a substrate-free Hf0.5Zr0.5O2 film with a thickness of 8 cation layers, cut parallel to the (111) plane of the polar Pca21 crystal (polarization along the c axis, alternating Hf/Zr layers, per 45 Å² surface cell: 4 adsorbed H2O per side, 1 H⁺ moved from the positive to the negative side) was studied in r²SCAN+rVV10 (remark: not checked against measurements), where its surface stress f_xx (x along the 7.14 Å cell edge, tensile > 0) equals 1.33 N/m, its in-plane surface stress normal to the 7.14 Å lattice vector (positive = tensile) equals 0.82 N/m and its surface shear stress magnitude along the 7.14 Å cell vector equals 0.07 N/m.
an isolated system of one neutral copper atom and one neutral platinum atom (sign convention: + for a positive Pt end, state: lowest found) was studied in scalar-relativistic r²SCAN, where its dipole moment at a separation of 0.35 Å equals -2.33 D, its dipole moment at a separation of 0.4 Å equals -1.84 D, its dipole moment at a separation of 0.45 Å equals -0.73 D, its dipole moment at a separation of 0.5 Å equals 1.24 D, its dipole moment at a separation of 0.6 Å equals 1.86 D and its dipole moment at a separation of 0.7 Å equals 2.10 D.